the aqueous oxidation of the Si-Si bond of Si(SiH3)2F-SiH3 (a cluster model of silicon) by H2SO5 (3 further explicit waters, etchant at 1 mol/L, its parts already together, multistep oxidation) was studied in ωB97M-V/C-PCM//B3LYP-D4 (remark: this method missed its lab check; the vibrations don't confirm a saddle), where its Gibbs free energy difference ΔG at 25 °C of transition state 1 (Si-O formation accompanied by H transfer) with respect to the sum of the isolated reactants equals 104.8 kJ/mol. Within r²SCAN, an O atom (bonded to 1 In and 2 Zn; 3.14 Å from the defect) at interstitial H (charge -1; as H on metal; nearest metals Zn at 1.6 Å, In at 2.1 Å, In at 2.6 Å, In at 3.0 Å and In at 3.4 Å) in amorphous In-Ga-Zn oxide (In:Ga:Zn = 2:1:2) (remark: not checked against measurements; a learned potential made the glass; usually not the lowest form at this charge; without the cell's charged background, about 0.2 eV higher per unit of positive charge; with the core hole its sign may differ) is found to have an initial-state oxygen 1s core-electron binding energy minus its mean value in the film without defects of -0.34 eV and an initial-state O 1s core-level shift (CLS) from the same atom's binding energy in the pristine structure of -0.18 eV. Within LAK on r2SCAN geometries, a Zn atom (bonded to 4 O; 3.85 Å from the defect) at an O vacancy (charge +2; the missing O was bonded to 2 Ga and 1 Zn; nearest metals Zn at 1.5 Å, Ga at 2.1 Å, Ga at 2.9 Å, Zn at 3.1 Å and Ga at 3.3 Å) in amorphous gallium zinc oxide with an atomic Ga:Zn ratio of 1:1 (remark: such values missed their lab check; a learned potential made the glass; includes a lasting rearrangement of the glass) is found to have a ⁶⁷Zn quadrupolar coupling constant C_Q of -28.5 MHz. Within harmonic transition-state theory on rev-vdW-DF2, Hf(NH2)Br4* → Hf(NH2)Br3* + Br* on Hf/N-terminated HfN(100) (remark: this method missed its lab check on barriers) is found to have a log10(k1/s⁻¹), forward step, T = 200 °C of 7.4, a log10(k1/s⁻¹), forward step, T = 300 °C of 8.3, a log10(k1/s⁻¹), forward step, T = 400 °C of 8.9 and a log10 of the site-normalized backward rate constant in s⁻¹ at unit coverages, 300 °C of 2.7. Within HSE06, beryllium incorporated on the gallium sublattice next to calcium incorporated on the gallium sublattice in wurtzite GaN (spin-polarized, total moment 1 μB at charge state -1 and 0 μB at charge state -2) (remark: the pair isn't bound at some charges) is found to have an offset ΔQ of the potential energy curve minima for charge states -1 and -2 of 1.70 amu^½ Å and a largest shift in atomic position between the relaxed -1 and -2 charge states of 0.13 angstrom. The reaction Al-O + H2 → Al-H + H-O of one molecule with one Al-O bond in amorphous-phase Al3O3N (at one 1.76 Å bond picked as typical, with the attacked Al bonded to 2 O and 2 N, and the leaving O to 3 Al at angles of 93° and 137° to the bond, with the molecule beside it, before it reacts) was studied in r2SCAN+rVV10 (remark: a learned potential made the glass), where its q_Bader(attacked Al) equals 2.43 e, its Bader charge on the leaving O atom equals -1.68 e, its AIM charge on the attacking hydrogen atom from the reactant molecule equals 0.00 e and its QTAIM charge of the transferred H atom equals -0.04 e. the transition state of the gas-phase oxidative addition Ir(hfac)(CO) + N2H4 → Ir(hfac)(NH2)2(CO) (singlet path; hfac: hexafluoroacetylacetonate) was studied in ωB97X-D3(BJ) (remark: spin-contaminated), where its N–N distance of the bond being broken equals 1.93 angstrom, its Mayer bond order of the scissile N–N bond equals 0.57, its TS Ir-N distance (shorter forming bond) equals 1.98 angstrom, its Mayer BO of the shorter forming Ir-N bond equals 0.87, its longer incipient Ir-N bond distance equals 2.37 angstrom and its Mayer bond index of the longer forming Ir-N bond equals 0.42. Within one-shot HSE06 on r2SCAN+rVV10 orbitals and geometries, a polar o-phase (Pca21) ZrO2 (011) film with 12 layers of metal ions and vacuum on both sides (c as the polar axis, uptake of 3 H2O per surface plus transfer of 1 H⁺ from the positive to the negative surface, cell area 38 Å²) (remark: not checked against measurements; the bare film is only metastable) is found to have an energy change per cell on H2O uptake, relative to the bare film (negative if favourable) of -8.719 eV. the reaction Si2H6* → 2 SiH3* on Ru/Si-terminated CsCl-type RuSi(110) precovered with 3.1 PF3 per nm² (0.97 nm² cell) was studied in r2SCAN+rVV10//rev-vdW-DF2 (remark: the same calculation in rev-vdW-DF2 missed its lab check on clean surfaces' barriers; an adsorbate has partly split; it may split as it lands; the barrier may be too low, as DFT didn't follow the whole path), where its ETS − EIS, with the adsorbed reactant as initial state equals 1.08 eV. a single Pt adatom on monolayer WS2 under 1.5% of biaxial tension was studied in HSE06//r2SCAN+rVV10 (remark: the same calculation in r2SCAN+rVV10 missed its lab check on barriers), where its ΔE_hop, easy direction equals 0.543 eV. the reaction Al(C2H5)2* + ZrCpCl3* → Al(C2H5)2Cl* + ZrCpCl2* on Al-terminated D023-ZrAl3(110) was studied in harmonic transition-state theory on RPBE//rev-vdW-DF2 (remark: a reactant or product has no intact minimum; further bonds break past the saddle), where its log10 of the site-normalized backward rate constant in s⁻¹ at unit coverages, 300 °C equals 4.2. Within RPBE//r2SCAN+rVV10, the reaction Al* + 3 F* + THF(g) → AlF3(THF)(g) at the added Al atom (originally bonded to 5 F) on α-AlF3(01-12) with a single AlF3 ad-unit (1.92 nm² supercell) (remark: not checked against measurements) is found to have an overall reaction energy per removed atom of 0.57 eV. Within harmonic transition-state theory on r2SCAN+rVV10//rev-vdW-DF2, the reaction Ti(N(CH3)2)2Cl2* → Ti(N(CH3)2)2Cl* + Cl* on Si-terminated C54-TiSi2(111) precovered with 8.8 Cl per nm² (supercell area of 1.36 nm²) (remark: the same calculation in rev-vdW-DF2 missed its lab check on clean surfaces' barriers; the barrier may be too high, as the path starts above the reactants' lowest state; the saddle has no imaginary mode on a rigid slab; the surface itself rearranges; counts from the reactant's rearranged layer; the top may be too high, as its layer is in a higher form than the reactant's; the search may have missed a lower arrangement of the layer; may include a further rebuilding of the surface; may be too fast, as any rise to the separated fragments isn't counted) is found to have a log10(sr) at 300 °C, with sr the reactive sticking coefficient without blocking by the layer of -20.8. Within r²SCAN, an In atom (bonded to 5 O at 2.09 to 2.22 Å) in amorphous In2O3 (defect-free, quenched sample 6) (remark: such values missed their lab check, which had only other elements; a learned potential made the glass) is found to have a ¹¹⁵In NMR quadrupolar coupling parameter C_Q of -124 MHz and an electric-field-gradient (EFG) asymmetry η of 0.68. Within r2SCAN on HSE06 geometries, palladium incorporated on the aluminum sublattice in wurtzite AlN in P63mc (charge +1, spin 1, about C3v symmetry, nucleus: N with 3 Al at 1.88 to 1.91 Å and 1 Pd at 2.04 Å, 2.04 Å from the atom with the most spin, mean of 3 alike) is found to have a quadrupolar coupling constant CQ for nitrogen-14 of 3.08 MHz and a local spin population from Voronoi analysis of 0.322 electrons. the reaction Ru(cymene)(tmm)* → Ru(cyclo[C(C(CH3)2)CHCHC(CH3)CHCH])(tmm)* + H* on Ru(0001) precovered with 3.8 NH per nm² (1.59 nm² cell, cymene: p-cymene, tmm: trimethylenemethane) was studied in harmonic transition-state theory on r2SCAN+rVV10//rev-vdW-DF2 (remark: the same calculation in rev-vdW-DF2 missed its lab check on clean surfaces' barriers; any barrier to entering the layer is left out; may be too fast, as any rise to the separated fragments isn't counted), where its log10(sr) at 300 °C, with sr the reactive sticking coefficient without blocking by the layer equals 0.0. The band of the antisymmetric Hf-Cl stretch of Cl bonded to Hf (one mode per cell) at the reacting site after the step S-H* + HfCl4 → S-HfCl3* + HCl on germanium (100)-(2×1) surface with one SH group and one hydrogen atom per dimer and the groups lined up on one side of the row (1.3 nm² surface cell) was studied in PBEsol (remark: the product may have lower forms), where its average length of the bonds undergoing the stretching vibration equals 2.379 angstrom. Randomly distributed substitutional Ru on Cu sites in tetragonal CuAl2 in I4/mcm (c = 11.9/100 per lattice site, or 36% relative to Cu sites only) was studied in PBEsol, where its typical Ru–Ru nearest-neighbor distance equals 3.74 angstrom, its typical nearest-neighbor distance from Ru to Cu equals 2.53 angstrom, its typical nearest-neighbor distance from Ru to Al equals 2.50 angstrom, its typical Cu–Cu nearest-neighbor distance equals 2.39 angstrom, its typical nearest-neighbor distance from Cu to Al equals 2.52 angstrom and its typical Al–Al nearest-neighbor distance equals 2.79 angstrom. Calcium incorporated on the gallium sublattice next to iron incorporated on the gallium sublattice in monoclinic Ga2O3 (charge -1, spin 5/2, on the Ga site with 6 O at a mean 2.00 Å and the Ga site with 6 O at a mean 2.00 Å, about C1 symmetry, nucleus: Ga with 4 O at 1.80 to 1.86 Å, 3.33 Å from the atom with the most spin) was studied in DD-PBE0 on HSE06 geometries (remark: the isotropic part lacks core polarization), where its isotropic hyperfine parameter a(⁶⁹Ga) equals 12.3 MHz and its dipolar hyperfine coupling T(⁶⁹Ga) (A∥ = A_iso + 2T) equals 1.17 MHz. Within HISS, Pt on Si's site with added H near the interface of SiO2 on Si0.75Ge0.25(001) strained to Si (z = 3.4 Å into Si0.75Ge0.25, with z = 0 at interface 1) (remark: one site in one model; one charge is only metastable; not checked against measurements) is found to have a (-1/-2) charge transition level above the VBM of Si0.75Ge0.25 of 1.30 eV. the rupture of the Si–N bond of SiF3-N(SiH3)2 (a molecular model of silicon nitride) by a water molecule aided by the H2PO4⁻ anion under aqueous conditions (3 additional explicit H₂O, etchant at 1 mol L⁻¹, associative reaction path) was studied in r2SCAN-D4/SMD//B3LYP-D4 (remark: this method missed its lab check; another of the molecules may react from a side branch more easily; another path, with a much lower barrier, may be taken instead; ωB97M-V's Si-N barriers are far below those from measured etch rates), where its ΔG‡(25 °C, largest rise from reactants or any earlier minimum) equals 38.7 kJ/mol. Within r²SCAN, aluminum incorporated on the silicon sublattice next to arsenic incorporated on the silicon sublattice in α-quartz SiO2 in P3221 (spin-polarized, total moment 1 μB at charge state -1 and 0 μB at charge state -2) (remark: one charge is never the lowest (negative U); the pair isn't bound at some charges; such values missed their lab check) is found to have a PL FWHM (0 K, hole capture, initial charge -2) of 0.64 eV. the ligand redistribution GeCl4(g) + GeH4(g) → GeHCl3(g) + GeH3Cl(g) was studied in transition-state theory with Eckart tunneling on ωB97M-V//ωB97X-D3(BJ) (remark: not checked against measurements), where its log10 k at 100 °C (high-pressure limit, k in cm³ molecule⁻¹ s⁻¹) equals -38.9, its log10 k at 200 °C (high-pressure limit, k in cm³ molecule⁻¹ s⁻¹) equals -33.4, its log10 k at 300 °C (high-pressure limit, k in cm³ molecule⁻¹ s⁻¹) equals -29.8 and its log10 k at 400 °C (high-pressure limit, k in cm³ molecule⁻¹ s⁻¹) equals -27.2. [Ti(C2H5O7P2)(OH)(H2O)3]⁻ in aqueous solution (octahedral, doublet, ligand bound by 2 phosphoryl O, protonated at alcohol O and phosphoryl O; ligand, in any protonation state: 1-hydroxyethane-1,1-diphosphonate) was studied in ωB97M-V/SMD//B3LYP-D4 with 12 explicit outer waters, where its Σq_IAO(outer H2O) equals -0.28 e. Br migration by the interstitial mechanism in cubic BAs in F-43m (path: the lowest for long-range travel, charge -1) was studied in PBEsol (remark: not checked against measurements), where its migration barrier equals 0.94 eV. the •Ge≡Ge3 defect near the HfO2/Ge(001) interface (0.7 Å into the Ge from interface 2, the lower (001) face of Ge against HfO2, total charge +1, reaction: Ge-H → bare Ge + H in a nearby bond) was studied in HSE06 + transition-state theory with a kT/h prefactor (remark: one path at one site in one model; an end point may not be fully relaxed; a carrier stays in the bands, so the reacting atoms have another charge; not checked against measurements), where its decadic logarithm of the forward rate constant in 1/s, corrected for zero-point energy, at 125 °C equals -7.6 and its decadic logarithm of the forward rate constant in 1/s, corrected for zero-point energy, at 400 °C equals 1.0. The solute element Si at the (110)-oriented free surface of cubic W in Im-3m (substitutional Si on a top-layer W site at the step foot of unreconstructed vicinal (5 4 -1), 11.6 Å wide terraces, one Si every 8.2 Å along the [1-11] step direction) was studied in PBEsol, where its vertical distance above the unrelaxed step edge equals -1.95 angstrom, its lateral offset from the unrelaxed step edge toward the lower terrace equals 1.55 angstrom and its shortest silicon-tungsten distance equals 2.64 angstrom. An In atom (with a share of the trapped electrons; neighbours O at 2.09, 2.17, 2.26 and 2.31 Å; nearest metal In at 2.85 Å; 1.78 Å from the defect) at an O vacancy (charge 0; the missing O was bonded to 4 In; nearest metals In at 1.8 Å, In at 1.9 Å, In at 2.3 Å, In at 2.8 Å and Zn at 3.8 Å) in a-In–Ga–Zn–O with cation ratio In:Ga:Zn = 3:1:1 was studied in r²SCAN (remark: not checked against measurements; a learned potential made the glass; the structure isn't a minimum in HSE06; includes a lasting rearrangement of the glass; with the core hole its sign may differ), where its initial-state indium 1s core-electron binding energy minus its mean value in the film without defects equals 0.42 eV and its initial-state In 1s core-level shift (CLS) from the same atom's binding energy in the pristine structure equals 0.42 eV. the aqueous oxidation of the Si-H bond of Si-H on the dimer of a nine-atom cage cut from Si(100) and capped with H (a cluster model of silicon) by peracetic acid (concerted oxidation with 3 additional explicit waters, etchant concentration 1 mol L⁻¹) was studied in r2SCAN-D4/SMD//B3LYP-D4 (remark: this method missed its lab check; another saddle is lower in this method), where its ΔG‡(25 °C, largest rise from reactants or any earlier minimum) equals 86.0 kJ/mol and its log10 of the reaction rate per bond in 1/s from the Eyring equation at 25 °C with 1 M etchant equals -2.3. strontium and molybdenum co-doped HfO2, monoclinic P21/c polymorph, 3.12% and 3.12% of cation sites respectively (zero external stress, random alloy modelled by one Hf30SrMoO64 SQS) was studied in HSE06 on r2SCAN+rVV10 geometries (remark: not checked against measurements), where its highest occupied electronic level measured from that of the polar Pca2_1 structure, with energies lined up at the anions equals -0.02 eV and its CBO with respect to the polar Pca21 phase, aligned at the anions equals -0.15 eV. Within ωB97M-V//ωB97X-D3(BJ), the protolytic elimination of HF from HfCl3F + HCl to form HfCl4 in the gas phase (remark: this method missed its lab check on activation energies; the saddle lies below the separated products) is found to have an enthalpy of the singlet transition state relative to the separated reactants at 298 K of 21.8 kJ/mol. the gas-phase dissociative electron attachment e⁻ + Si(GeH3)(NMe2)3 → Si(GeH3)(NMe2)2⁻ + NMe2 was studied in r2SCAN-D4//ωB97X-D3(BJ) (remark: not checked against measurements), where its thermochemical reaction threshold ΔE(0 K) equals 2.38 eV.